Q: What does DFT-r2SCAN give for CaMn2Ga9 (P6/mmm, #191)?
A: The largest spin moment within a sphere is 2.31 μB.